With r2SCAN meta-GGA, we obtain for FeTi3Te6 [R-3] a volume of 25.3 Å³/atom. With r2SCAN meta-GGA, we obtain for Sr2Al3O6F [P-1] a volume of 13.7 Å³/atom.